First-principles data

CdFeF$_{4}$ (C2/c) by r2SCAN+U (remark: the magnetic order is undecided) → net spin moment 0.67 μB per atom
Cs$_{2}$NaYCl$_{6}$ (Fm-3m) by DFT-HSE06 → net spin moment 0.00 μB per atom
Li$_{2}$Se (Pnma) by DFT-HSE06 → net spin moment 0.00 μB per atom
Na$_{2}$ZnS$_{2}$ (Ibam) by DFT-r2SCAN → net spin moment 0.00 μB per atom
KSnAs (P6$_{3}$mc) by optB86b-vdW → net spin moment 0.00 μB per atom
Ba(OH)2·3H2O (Pm) by DFT-r2SCAN → net spin moment 0.00 μB per atom
Sr$_{2}$CuPdO$_{4}$ (P2$_{1}$/m) by DFT-r2SCAN → net spin moment 0.00 μB per atom
LiBe$_{2}$AlTe$_{4}$ (I-42m) by r2SCAN+rVV10 → net spin moment 0.00 μB per atom
KCrTi$_{2}$O$_{6}$ (C2/m) by r2SCAN+U → net spin moment 0.00 μB per atom
Pt$_{2}$CuGa (Fm-3m) by DFT-r2SCAN → net spin moment 0.00 μB per atom
HoScO$_{2}$Cl$_{2}$ (P2$_{1}$/c) by r2SCAN+rVV10 (remark: 4f moments left out) → net spin moment 0.00 μB per atom
YNi4B (P6/mmm) by DFT-PBE → net spin moment 0.00 μB per atom